Calculations on MgZrZn in P4/nmm (+1.2% (001) biaxial strain) with SCAN yield a theoretical energy gap of 0.0 eV. Calculations on GaAuBi$_2$ in R3m with N12-SX yield a DOS within ~0.2 eV of E$_F$ of 0.423 states/eV per atom and an average band velocity magnitude at E$_F$ of 6.953 10⁵ m/s. As measured, unstrained ZnGeP2 (chalcopyrite, I-42d) has a smallest direct gap of 2.37 eV (300 K, A transition, pseudodirect material). With PBE0, we obtain for ZnGeP2 in I-42d (on the lattice of ZnGeAs2) a theoretical direct band gap of 2.049 eV. Calculations on InGaSe2 in P3m1 (+1.5% shear strain between [11-20] and [0001]) with rVV10 yield a strain energy per atom of 0.188 meV per atom and a shearing stress of 0.143 GPa. With AM05, we obtain for BaO3 in Aea2 (at 10 GPa) a theoretical energy gap of 2.8 eV. Calculations on Ba$_2$IrH$_5$ in I4mm with SOGGA yield a formation energy of -0.6 eV atom⁻¹. Calculations on platinum monogermanide in P4/nmm with DFT (r2SCAN) (remark: doubtful) yield an average band velocity magnitude at E$_F$ of 8.446 10⁵ m/s. Calculations on hafnium germanate in Cmmm with HSE06+BSE yield a 589 nm refractive index with excitonic contributions included of 2.089.